Calculations on triclinic ordered Na₂Li₂Hf₀.₅Zr₀.₅O₄ (P-1, no. 2) with r2SCAN yield a conduction-band effective mass of 0.63 m₀. With PBEsol, we obtain for USi3 (Pm-3m) (+1% biaxial strain in the (001) plane) (remark: without LO-TO splitting) an ω_max(Γ) of 323 1/cm. Calculations on orthorhombic MnTe₂ (Cmce, no. 64) (+0.8% isotropic strain within the (001) plane) with rev-vdW-DF2 yield a cell parameter a of 3.812 angstrom, a cell parameter along the b axis of 6.497 angstrom, a length of lattice vector c of 12.50 angstrom, a D_calc of 6.653 g/cm³, a mean distance to the closest neighbouring atom of 2.660 angstrom and a smallest first-neighbour distance of manganese of 2.660 angstrom. Experimentally, unstrained MnTe2 (Pa-3) has a density of 6.15 g/cm³ (from lattice constant). Calculations on BePbPSb (Cc) (on the lattice of BeSnPSb) with SCAN yield a density of states within about 0.2 eV of the Fermi energy of 0.087 states/eV per atom. With SOGGA, we obtain for FeCo8 (I4/mmm) a volume of 10.4 A^3/atom. With r2SCAN, we obtain for rhombohedral NaCu₃Te₂ (R-3m, no. 166) (remark: doubtful: this method may have relaxed the cell to another structure than the given one) a volume of 20.6 A^3/atom. With r2SCAN, we obtain for monoclinic ordered Zn₀.₂Cd₀.₂Hg₀.₆S₀.₄Te₀.₆ (Pm, no. 6) (+0.5% isotropic strain within the (001) plane) a cell parameter a of 7.662 angstrom, a cell parameter along the b axis of 4.407 angstrom, a length of lattice vector c of 18.08 angstrom, a D_calc of 6.744 g/cm³, a mean distance to the closest neighbouring atom of 2.618 angstrom and a smallest first-neighbour distance of sulfur of 2.323 angstrom. Calculations on monoclinic MgCu₂Zn₆ (C2/m, no. 12) with r2SCAN yield a calculated Eg of 0.00 eV.